compound	space group	system	method	cell spin magnetic moment [μ_B]	largest atomic spin magnetic moment [μ_B]
ZnSiN2	P3m1, #156	point defect Cu_i^×, supercell of 36 atoms	LDA	1	0.301